crystal  symmetry  case  theory  ΔE vs. the undeformed cell [meV per atom]  mean in-plane normal stress in the tension-positive convention [GPa]
tetragonal TiMn2Fe5  I4/mmm, no. 139  (001)-plane biaxial strain: +3%, cell clamped out of plane  SevenNet-l3i5 (machine-learned potential)  29.57  14.18